DFT results

| Crystal | Space group | Case | Theory | Remark | Result |
|---|---|---|---|---|---|
| Rb3TeH | Pm-3m | - | r2SCAN meta-GGA | - | atomic volume 35.3 Å^3/atom |
| Cl2Cs2F3Zn | No. 65 | - | DFT (PBEsol) | - | transverse sound velocity vt of the polycrystalline aggregate 1.848 km s⁻¹; elastic Debye temperature θD 218.7 K |
| Sc2CH2 | No. 164 | (0001)-plane biaxial strain: +1% | WC | - | density of states within about 0.2 eV of the Fermi energy 0.147 states/eV per atom; total energy per atom referenced to zero strain 1.542 meV atom⁻¹; average in-plane stress (tensile positive) 2.844 GPa |
| Al2Si2S3O3 | P1 | - | SevenNet-0 (machine-learned potential) | - | elastic Debye temperature θD 490.1 K |
| barium aluminum bismuth oxide (Ba2AlBiO6) | No. 225 | - | DFT (PBEsol) | without LO-TO splitting | maximum zone-center phonon frequency (no LO-TO splitting) 676 cm^-1 |
| C4CaCdN4S4 | No. 5 | - | DFT (PBEsol) | - | atomic volume 19.2 Å^3/atom |
| antiperovskite OSnSr3 | - | (001) biaxial strain, ε∥ = +2.4%, ε⊥ = 0 | N12 | without LO-TO splitting | maximum zone-center phonon frequency (no LO-TO splitting) 254 cm^-1 |
| Ru5GeSi4 | P4/mmm | - | TM | doubtful: it includes the strain energy of another functional's geometry | E_form -0.72 eV atom⁻¹ |
| Hg2P4SiSn | No. 82 | - | vdW-DF-C09 | without LO-TO splitting | maximum zone-center phonon frequency (no LO-TO splitting) 449 cm^-1 |
| Pd2CuSn4 | R-3m | at 4 GPa | PET-OMAD-S (machine-learned potential) | - | minimum optical phonon frequency ω_min at the Γ point (imaginary modes negative) 62.26 cm^-1 |
| intermetallic IrPt | No. 166 | - | SCAN | - | density of states within about 0.2 eV of the Fermi energy 1.133 states/eV per atom; avg. Fermi velocity vF 5.502 10⁵ m/s |
| manganese cobalt gold nitride (MnCo2AuN) | No. 123 | - | PBEsol+SOC | - | density of states within about 0.2 eV of the Fermi energy 0.823 states/eV per atom; maximum local spin moment 3.230 Bohr magnetons; largest orbital moment magnitude on any atom 0.048 Bohr magnetons |
| CdGa4P4Se | No. 160 | uniaxial [0001] strain of +1% | r2SCAN meta-GGA | - | mean transverse strain ε_trans -0.199 % |
| iron cobalt germanide (FeCo4Ge3) | No. 123 | - | r2SCAN meta-GGA | - | minimum optical phonon frequency ω_min at the Γ point (imaginary modes negative) 60.46 cm^-1 |
| Ba4PbO5 | I4 | - | r2SCAN meta-GGA | without LO-TO splitting | maximum zone-center phonon frequency (no LO-TO splitting) 406 cm^-1 |
| intermetallic La6Zn4AlSn | No. 139 | - | HSE06 hybrid DFT | - | density of states within about 0.4 eV of the Fermi energy 0.686 states/eV per atom |